DFT results

## diamond-cubic Ge [Fd-3m], point defect Y_Ge, at the measured lattice, charge 0, spin 1/2, about C3v symmetry, nucleus: Ge with 4 Ge at 2.45 to 2.48 Å, 4.35 Å from the atom with the most spin, mean of 3 alike
DD-PBE0 on HSE06 geometries results
remark: this charge is never the stable one; probably depends on the cell's size; sensitive to the k-mesh; the isotropic part lacks core polarization
isotropic ⁷³Ge hyperfine constant: -5.35 MHz
anisotropic ⁷³Ge hyperfine coupling constant b (A∥ = a + 2b): -1.46 MHz

## wurtzite AlN, nearest-neighbor Ge_Al–H_i pair, charge +1, spin 1/2, about Cs symmetry, nucleus: Ge with 4 N at 1.87 Å, part of the defect, 2.52 Å from the atom with the most spin
r²SCAN on HSE06 geometries results
remark: this charge is never the stable one; the isotropic part lacks core polarization
isotropic ⁷³Ge hyperfine constant: -3.55 MHz
anisotropic ⁷³Ge hyperfine coupling constant b (A∥ = a + 2b): -0.27 MHz

## rutile GeO2 [P42/mnm], point defect Au_Ge, charge -1, spin 1, about D2h symmetry, nucleus: Ge with 6 O at 1.82 to 1.94 Å, 2.92 Å from the atom with the most spin, mean of 2 alike
DD-PBE0 on HSE06 geometries results
remark: the isotropic part lacks core polarization
isotropic ⁷³Ge hyperfine constant: 4.56 MHz
anisotropic ⁷³Ge hyperfine coupling constant b (A∥ = a + 2b): -0.08 MHz

## C [Fd-3m], Ge on C's site next to N on C's site, charge 0, spin 1/2, about Cs symmetry, nucleus: Ge with 1 N at 1.73 Å and 3 C at 1.77 to 1.79 Å, part of the defect, 2.69 Å from the atom with the most spin
PBEsol on HSE06 geometries results
remark: the isotropic part lacks core polarization
isotropic ⁷³Ge hyperfine constant: 0.73 MHz
anisotropic ⁷³Ge hyperfine coupling constant b (A∥ = a + 2b): 0.17 MHz